Simulation summary

Task: estimate the r2SCAN+D3(BJ) result for B2 Ba1 Bi2 S8 Sr1 (Cm).
Answer: electron effective mass m* 0.57 mₑ

Q: What does PBEsol give for Ca2ScTaO6 (I4/m)?
A: The wavenumber of the lowest-lying optical phonon at the Brillouin zone centre (negative if imaginary) is -151.2 cm-1, the ⟨ε∞⟩ is 4.765, the polarization-averaged long-wavelength refractive index is 2.183 and the double refraction (ne − no) is 0.036.

Q: What does HSE06 give for MgAl3 (I4/mmm) (on the lattice of VAl3)?
A: The density of states within about 0.2 eV of the Fermi energy is 0.307 states/eV per atom and the mean carrier speed at the Fermi energy is 13.69 10⁵ m/s.

Task: estimate the PBEsol result for Zr2InSn (P4/mmm).
Answer: in-plane ρ0 × λ (⊥ c) 10.90 10⁻¹⁶ Ω m², ρ × λ parallel to the c axis 18.70 10⁻¹⁶ Ω m², Hill-averaged Poisson ratio 0.360, longitudinal acoustic velocity (polycrystalline average) 4.300 km/s, vt (polycrystal) 2.011 km/s and θD from elastic constants 242.8 K